{"formula": "indium gallium oxide (amorphous, 1 In per 2 Ga)", "case": "H atom (neighbours Ga at 1.70 Å (which has 5 O), Ga at 1.76 Å (4 O); nearest O at 2.37 and 2.40 Å) at an O vacancy holding one H (charge 0; as H on metal; the missing O was bonded to 4 Ga; nearest metals Ga at 1.7 Å, Ga at 2.0 Å, Ga at 2.1 Å, Ga at 2.1 Å and Ga at 3.3 Å)", "xc": "HSE06 on r²SCAN geometries", "remark": "not checked against measurements; a learned potential made the glass; this form is never the stable one in HSE06", "isotropic hyperfine coupling a_iso(¹H) [MHz]": 8.5, "weakest principal hyperfine coupling to the hydrogen-1 nucleus [MHz]": 7.0, "middle eigenvalue of the ¹H hyperfine matrix (ordered by magnitude) [MHz]": 7.6, "largest-magnitude principal value of the ¹H hyperfine tensor [MHz]": 10.8}
{"formula": "OH-terminated amorphous SiO2 (4.1 OH nm⁻²)", "case": "loss peak (mostly the symmetric C-H stretch of CH2 bonded to two C) in the infrared difference spectrum (after less before, reacting groups only, field normal to the surface, 20 cm-1 line width) of the step O-H* + O-Ru(EtCp)* → (O)2Ru* + EtCpH (earlier: Ru(EtCp)(dmpd) binds at O-H and loses dmpd as Hdmpd; dmpd = 2,4-dimethylpentadienyl), in-plane cell area of 1.5 nm²", "xc": "r²SCAN+rVV10", "remark": "such values missed their lab check in r2SCAN+rVV10; one small patch, and a learned potential made the glass; the product may have lower forms", "harmonic frequency [cm-1]": 2989}
{"formula": "clean In0.25Ga0.75N(10-10)", "case": "reaction Ga(CH3)3(g) → Ga(CH3)2* + CH3* (dissociative adsorption; Ga(CH3)2 goes to the N atom and CH3 to the Ga atom) at two bonded surface atoms (bare Ga and bare N), 1.39 nm² cell", "xc": "r²SCAN+rVV10", "remark": "one random arrangement of the alloy; the saddle may be that of another motion", "zero-point vibrational energy (ZPVE) correction to the barrier height, measured from the adsorbed state [eV]": -0.03, "ZPE(TS) − ZPE(separated reactants) [eV]": 0.02}
{"formula": "Cl substituting for Cu at the (211) twin boundary in θ-CuAl2", "case": "one solute atom per 0.74 nm²", "xc": "GGA-PBEsol", "remark": "not checked against measurements; may depend strongly on the coverage; the solute relaxes over 1 Å off that site", "segregation energy from its most stable form, off the lattice sites beside an empty Cu site, in bulk CuAl2 (negative if bound) (most stable site) [eV]": -0.74}
{"formula": "freestanding (111)-oriented Hf0.5Zr0.5O2 thin film 5 cation layers thick, cut from the ferroelectric orthorhombic Pca2_1 phase", "case": "polarization parallel to c, Hf and Zr on alternate planes, 1 × (O²⁻ added at the polarization's positive face and O²⁻ taken off at its negative face) per 45 Å² cell", "xc": "r²SCAN+rVV10", "remark": "not checked against measurements", "projection of the mid-slab polar displacement onto its bulk direction, normalized by the bulk magnitude [%]": 184, "mid-film cation–anion polar displacement (in-plane magnitude) [Å]": 0.427, "polar shift of the cation sublattice against the anion sublattice at the slab center, toward the positive face [Å]": 0.317}
{"formula": "freestanding (001)-oriented ZrO2 thin film 2 cation layers thick, cut from the ferroelectric orthorhombic Pca2_1 phase", "case": "polar direction [001], 1×2 periodicity, 1 O²⁻ relocated per 53 Å² cell (negative face → positive face, by as-cleaved polarity)", "xc": "r²SCAN on r²SCAN+rVV10 geometries", "remark": "not checked against measurements; the film left that phase as it relaxed, and what it became depends on the search; rough, as the bare film leaves this phase", "energy change relative to the bare film per pair of surface charges added (negative = favorable) [eV]": -1.019}
{"formula": "Pb_Ga defect in a free-standing GaSe monolayer", "xc": "HSE", "remark": "not checked against measurements", "neutral formation energy E_f⁰ (fcc Pb, solid Ga references) [eV]": 1.97}
{"formula": "m-hafnium oxide", "case": "Br_O center, charge 0, spin 1/2, on the O site with 3 Hf at a mean 2.08 Å, about C1 symmetry, nucleus: Hf with 7 O at 2.05 to 2.26 Å, 5.48 Å from the atom with the most spin", "xc": "r²SCAN on HSE06 geometries", "local spin population from Voronoi analysis [electrons]": 0.006}
{"formula": "MoO2Cl2/anatase-TiO2(001), clean surface", "case": "molecularly adsorbed at 0.78 per nm²", "xc": "rev-vdW-DF2//r²SCAN+rVV10", "remark": "not checked against measurements; partly dissociated, with a bond stretched by over 18%; the real surface's reconstruction is left out; the surface is metastable, as it has a lower form; a bond of the surface opens", "E_slab+ads − E_slab − E_ads,free [eV]": -3.03}
{"formula": "initially unpassivated molybdenum (100) surface with bromine adsorbed to an areal density of 2.5 atoms/nm²", "case": "surface area of 0.79 nm² per cell", "xc": "r²SCAN+rVV10", "remark": "from a provisional projection; r2SCAN+rVV10's magnetism here may be an artefact", "mean ICOHP of the intact Mo–Mo back bonds before modification, for surface Mo bonded to 1 Br of the added atoms [eV]": -2.18, "post-modification mean ICOHP of surviving Mo-Mo back bonds at surface Mo bonded to 1 added Br [eV]": -1.91}
{"formula": "the reaction N2H4* → NH2NH* + H* on Rh(111) precovered with 1.9 (MeCp) per nm²", "case": "1.57 nm² cell", "xc": "RPBE//rev-vdW-DF2", "remark": "not checked against measurements", "ΔE_rxn (species adsorbed separately) [eV]": -0.03}
{"formula": "β-Si3N4(0001) with 6.0 OH and 6.0 NH per nm²", "case": "etch step (*N)Si(OH)3 + H2O(g) + H2O(g) → *NH + H2O(g) + Si(OH)4(g) (H2O breaking the last Si-N back bond, with a second H2O as the proton's relay; once the site has reacted with 2 H2O), 1.50 nm² cell", "xc": "r²SCAN+rVV10", "remark": "one edge is a state of the slab's back; the reference surface relaxed to a lower form; the surface is metastable, as it has a lower form", "computed HOMO–LUMO gap of the thin slab before the step, including surface states [eV]": 4.64, "computed thin-slab bandgap (transition state, surface states included) [eV]": 4.64, "computed gap between the highest occupied and lowest unoccupied levels of the thin slab, surface states included, after the step and loss of any gaseous product [eV]": 4.63}